DFT results

optB86b-vdW predicts that the AgYS$_2$(001) surface [P$\bar{4}$2$_1$m] (12.2 Å thick) (remark: doubtful: it includes the strain energy of another functional's geometry) has a surface energy per unit area of 0.7 J/m^2.